Simulation summary

H_i in the interfacial region of GeO2 on Ge(111) (2.2 Å into the amorphous GeO2 from interface 1, bonded to 1 O at charge +1, bonded to 1 O at charge -1, Fermi level at the VBM of Ge, against H2 molecules) was studied in r²SCAN (remark: one site in one model; the H stays a proton, with its electrons on the stack's own atoms; not checked against measurements), where its formation energy (charge 0) equals 0.52 eV. O interstitial defect in the vicinity of the monoclinic HfO2(001)/a-SiO2 interface (5.2 Å into the amorphous SiO2 from interface 2, bonded to 1 O + 2 Si at charge +1, bonded to 2 Si at charge -2, Fermi level at the VBM of monoclinic HfO2, against O2 molecules) was studied in HSE06 (remark: one site in one model; not checked against measurements), where its formation energy (charge +1) equals 1.58 eV, its formation energy (charge 0) equals 1.37 eV and its formation energy (charge -1) equals 4.33 eV. V_In close to the interface of Al2O3 and In-terminated InP(001) (9.4 Å into the InP from interface 2, the lower cation-terminated (001) face of InP against Al2O3, at a site bonded to 4 P, Fermi level at the VBM of InP, against tetragonal In) was studied in HISS (remark: one site in one model; the defect moves or rebonds away from this site; a hybrid's energy for a metal is a doubtful reference; not checked against measurements), where its formation energy (charge +1) equals 3.05 eV, its formation energy (charge 0) equals 4.52 eV and its formation energy (charge -1) equals 6.08 eV. Within HISS, N_O near the SiO2/GaN heterointerface on the polar faces (0.7 Å into the amorphous SiO2 from interface 1, the Ga face, (0001), of GaN against SiO2, at a site bonded to 2 Ga + 1 Si, Fermi level at the VBM of GaN, against N2 molecules and O2 molecules) (remark: one site in one model; not checked against measurements) is found to have a formation energy (charge +1) of 3.37 eV, a formation energy (charge 0) of 4.54 eV and a formation energy (charge -1) of 7.01 eV. CHCCC on the Al/Ru-terminated (110) surface of RuAl was studied in optB88-vdW//rev-vdW-DF2 (remark: the same calculation in rev-vdW-DF2 missed its lab check), where its formation energy (against CH4(g) and H2(g)) equals 5.66 eV. H(ads) on Ru(10-15) predosed with H to 8.9 atoms per nm² (supercell area of 1.69 nm²) was studied in optB88-vdW//rev-vdW-DF2 (remark: the same calculation in rev-vdW-DF2 missed its lab check on clean surfaces), where its formation energy (against H2(g)) equals -0.42 eV. O vacancy close to the Ge(001)/HfO2 interface (0.4 Å into the amorphous HfO2 from interface 1, the upper (001) face of Ge against HfO2, at a site bonded to 2 Ge + 1 Hf, Fermi level at the VBM of Ge, against O2 molecules) was studied in HSE06 (remark: one site in one model; includes a wider rearrangement of the stack; the carrier is trapped on other atoms nearby; not checked against measurements), where its formation energy (charge +1) equals 3.27 eV. a near-interfacial C atom occupying one Si site in a stack of SiO2 on the polar planes of 4H-SiC (4.9 Å into the amorphous SiO2 from interface 1, the Si face, (0001), of 4H-SiC against SiO2, at a site bonded to 4 O, Fermi level at the VBM of 4H-SiC, against graphite and Si) was studied in r²SCAN (remark: one site in one model; not checked against measurements), where its formation energy (charge 0) equals 7.19 eV.